[r2SCAN, for the best-conducting or the mean polarisation] NiPd4In5 (space group #123) (remark: above a zero of ε1 at 3.56 eV that is too damped to count): energy of the first plasmon for the polarisation of highest conductivity or averaged over polarisations = 11.73 eV
[r2SCAN+rVV10, for the best-conducting or the mean polarisation] Ti2Ta3 (space group #166) (remark: above a zero of ε1 at 2.18 eV that is too damped to count): energy of the first plasmon for the polarisation of highest conductivity or averaged over polarisations = 14.05 eV
[r2SCAN, for the best-conducting or the mean polarisation] CuZnS2 (space group #122): energy of the first plasmon for the polarisation of highest conductivity or averaged over polarisations = 1.98 eV
[r2SCAN, for the best-conducting or the mean polarisation] Cs2Au (space group I4/mmm) (remark: above a zero of ε1 at 0.73 eV that is too damped to count): energy of the first plasmon for the polarisation of highest conductivity or averaged over polarisations = 7.60 eV